Computed values

crystal & space group & case & theory & surface energy averaged over both terminations [J m-2] & isotropic part of the mean tensile surface stress [N/m] \\
\hline
Cd$_3$S$_2$Se(132) surface & Fdd2, No. 43 & outermost layer Cd3S2Se, subsurface Cd3S2Se & r2SCAN+rVV10 & 0.54 & 0.2 \\
tantalum monoarsenide (TaAs) & I4$_1$md, No. 109 & (101) facet, outermost layer As, subsurface Ta & r2SCAN & 2.38 & 2.1 \\